a free-standing (11-20) film of 10 cation layers cut from wurtzite (P63mc) ZnO, bare
functional: r2SCAN+rVV10
remark: not checked against measurements
tensile (+) or compressive (−) surface stress along the cell's 5.20 Å axis: -0.79 N/m
τ_⊥ (surface stress normal to the 5.20 Å cell edge, tension positive): -0.22 N/m
magnitude of the shear component of the surface stress along the 5.20 Å axis: 0.00 N/m